DFT (PBE) run on Ba3Al2Ge2 (Immm) finished: volume = 32.3 Å³ per atom
DFT (PBE) run on Tl2FeF5 (Cmc21) finished: largest atomic moment = 3.82 μB, magnetisation = 0.00 T, lead of parallel spins over the best other order = -53 meV per magnetic atom
DFT (r2SCAN) run on double perovskite Ba2MgWO6 (Fm-3m) finished: computed least direct gap = 3.37 eV
hybrid DFT (HSE06) run on Cu2BeS2 (I-42d) finished: volume = 14.5 Å³ per atom
r²SCAN+U run on Na2NiFe2O5 (P21/m) (remark: the magnetic order is undecided) finished: net magnetic moment = 0.20 μB per atom
r²SCAN+U run on LiYVO4 (Pnma) finished: net magnetic moment = 0.00 μB per atom
r²SCAN+rVV10 run on Mn2Sb3O10 (C2/m) finished: net magnetic moment = 0.00 μB per atom
DFT (r2SCAN) run on Na2CoO3 (C2/m) finished: density = 4.24 g/cm³, energy above competing phases = 5 meV/atom, cohesive energy = 4.03 eV/atom
r²SCANh run on Na2TeO3 (Cc) finished: computed band gap = 4.06 eV
r²SCANh run on CsLiS (P213) finished: net magnetic moment = 0.00 μB per atom
r²SCAN+rVV10 run on K2TiBr6 (P21/c) finished: formation energy = -1.67 eV per atom [experiment: K2TiBr6 (phase not stated): formation enthalpy -1493 kJ/mol]
DFT (PBEsol) run on CaBe2N2 (P-3m1), compare: structure finished: band gap in PBEsol = 1.85 eV
DFT (r2SCAN) run on NH5VSe2O7 (P21/m) finished: computed least direct gap = 1.59 eV
DFT (r2SCAN) run on CaFe2O5 (C2/c) finished: formation energy = -1.90 eV per atom
DFT (r2SCAN) run on Sr3Os2Tc2O12 (Pm) finished: density = 7.19 g/cm³, energy above competing phases = 37 meV/atom, cohesive energy = 5.63 eV/atom
DFT (PBE) run on Sc2Pt4InAl (P4/mmm) finished: bulk modulus = 148 GPa
optB86b-vdW run on PI3·H2O (Cm) finished: net magnetic moment = 0.00 μB per atom
r²SCAN+rVV10 run on Ca6GeBi2 (P-62m) finished: volume = 30.8 Å³ per atom
DFT (r2SCAN) run on Y3Ni2 (C2/m) finished: shear modulus = 24 GPa, Young's modulus = 64 GPa
hybrid DFT (HSE06) run on Ba8PbGe3 (Pm) finished: computed band gap = 0.31 eV
DFT (r2SCAN) run on WMnB (Pnma) finished: density = 12.99 g/cm³, energy above competing phases = 4 meV/atom, cohesive energy = 6.15 eV/atom, states at Fermi level = 0.30 per eV per atom
an optimally tuned hybrid (PBE-based, with a spin-orbit correction) run on BaCdS2 (Pnma) finished: computed excess of the least direct gap over the band gap, by the optimally tuned hybrid = 0.00 eV
r²SCAN+rVV10 run on In2ZrBr6 (P21/c) finished: volume = 31.9 Å³ per atom
r²SCAN+U run on LiMoF4 (P2/m) finished: volume = 12.2 Å³ per atom
DFT (PBE) run on Fe2Zr3Ta2O13 (Cm) finished: net magnetic moment = 0.00 μB per atom
HSE06+D3 run on SrClF (R-3m) finished: computed least direct gap = 6.91 eV, density = 3.43 g/cm³, energy above competing phases = 144 meV/atom
r²SCAN+rVV10 run on TlCd4AsSe4 (Imm2) finished: formation energy = -0.54 eV per atom
hybrid DFT (HSE06) run on elpasolite Rb2NaYF6 finished: net magnetic moment = 0.00 μB per atom
r²SCAN+rVV10 run on Na3CaCl3 (Pm-3m) finished: formation energy = -1.61 eV per atom
DFT (r2SCAN) run on K3P7S19 (P1) finished: density = 2.12 g/cm³, energy above competing phases = 40 meV/atom, cohesive energy = 3.30 eV/atom
r²SCAN+U+rVV10 run on V3TeBr4Cl3 (P1) finished: formation energy = -1.07 eV per atom
r²SCAN+rVV10 run on NiBO3 (R-3c) finished: volume = 8.1 Å³ per atom